Computed values

| formula | system | functional | remark | result |
|---|---|---|---|---|
| amorphous In2O3 (a-In2O3) | In atom (bonded to 6 O; to 5 O without the defect; 2.58 Å from the defect) at interstitial H (charge +1; as a hydroxyl; nearest metals In at 2.5 Å, In at 2.6 Å, In at 2.7 Å, In at 2.7 Å and In at 2.7 Å) | LAK on r2SCAN geometries | such values missed their lab check, which had only other elements; a learned potential made the glass | indium-115 quadrupolar coupling C_Q 111 MHz |
| amorphous phase of InGaZnO4 (270 K/ps quench) | In atom (with a share of the trapped electrons; neighbours O at 2.11, 2.14 and 2.37 Å; nearest metal In at 3.08 Å; 1.81 Å from the defect) at an O vacancy (charge 0; the missing O was bonded to 2 In and 1 Ga; nearest metals In at 1.7 Å, In at 1.8 Å, Ga at 2.4 Å, Ga at 3.5 Å and In at 3.7 Å) | r2SCAN | such values missed their lab check, which had only other elements; a learned potential made the glass; includes a lasting rearrangement of the glass | indium-115 quadrupolar coupling C_Q 384 MHz; asymmetry parameter η of the electric field gradient tensor 0.54 |